Task: estimate the PBEsol on HSE06 bands with spin–orbit coupling result for Zn3SSe2 in I-4m2 (+2.4% biaxial strain in the (001) plane).
Answer: direction-averaged μe at room temperature 569.6 cm² V⁻¹ s⁻¹, electron mobility μn (avg. in strained plane, T = 300 K) 572.8 cm² V⁻¹ s⁻¹, electron mobility μe normal to the strain plane at room temperature 563.4 cm² V⁻¹ s⁻¹, orientation-averaged mobility of holes at room temperature 66.25 cm² V⁻¹ s⁻¹, mean in-plane hole mobility at room temperature (plane of strain) 58.48 cm² V⁻¹ s⁻¹ and μh,⊥ (⊥ to strained plane, T = 300 K) 81.79 cm² V⁻¹ s⁻¹